{"formula": "orthorhombic Ir₈Ni", "sg": "Immm", "xc": "SOGGA", "mean density of states in a window of roughly ±0.4 eV centred on E_F [states/eV per atom]": 1.114}
{"formula": "orthorhombic BaPd₄B", "sg": "Pnma", "case": "Ag-for-Pd substitution (11-fold site), 1 in 16", "xc": "MS-B86bl", "mean density of states in a window of roughly ±0.4 eV centred on E_F [states/eV per atom]": 0.301}
{"formula": "tetragonal Rh₃Zn", "sg": "I4/mmm", "case": "In-for-Zn substitution, 1 in 8", "xc": "HSE06 hybrid DFT", "mean density of states in a window of roughly ±0.4 eV centred on E_F [states/eV per atom]": 0.508}
{"formula": "hexagonal Sc₂CuAg₃Al₆", "sg": "P6̄m2", "xc": "r2SCAN meta-GGA", "mean density of states in a window of roughly ±0.4 eV centred on E_F [states/eV per atom]": 0.288}
{"formula": "tetragonal ordered W₀.₅Mo₀.₅Pt", "sg": "P4/mmm", "case": "neutral Pt vacancy, 32-atom cell", "xc": "r²SCAN+SOC", "remark": "doubtful: the average over energy may be far from the value at the Fermi level itself, and can even change the other way", "mean density of states in a window of roughly ±0.4 eV centred on E_F [states/eV per atom]": 0.684}
{"formula": "orthorhombic CaAg₂SnGe", "sg": "Cmcm", "xc": "LAK", "mean density of states in a window of roughly ±0.4 eV centred on E_F [states/eV per atom]": 0.327}
{"formula": "orthorhombic Cu₃SbS₄", "sg": "Pmn2₁", "xc": "r²SCAN+SOC", "mean density of states in a window of roughly ±0.4 eV centred on E_F [states/eV per atom]": 0.206}
{"formula": "monoclinic LuWO₄", "sg": "P2/c", "xc": "rMS-RPBEl", "mean density of states in a window of roughly ±0.4 eV centred on E_F [states/eV per atom]": 0.413}